At the level of a mean-field microkinetic model on rev-vdW-DF2 (worse than guessing on published processes), the Ir(C2H4)2(acac)/purge/CH3OH/purge cycle for thermal ALD of Ir on Ir(100) (doses: 10 Pa for 2 s then 100 Pa for 10 s, with 5 s purges, acac: acetylacetonate) (remark: this model missed its lab check; the precursor already loosens a ligand as it lands; the model has no sink for the precursor's carbon, so any that stays limits growth; no growth of Ir, with solid C favoured; that may be false, as this functional puts deposition too far uphill) shows a net growth per cycle of iridium at a deposition temperature of 100 °C of 0.00 atoms/nm², a net growth per cycle of iridium at a deposition temperature of 200 °C of 0.00 atoms/nm², a net growth per cycle of iridium at a deposition temperature of 300 °C of 0.00 atoms/nm² and a net growth per cycle of iridium at a deposition temperature of 400 °C of 0.00 atoms/nm².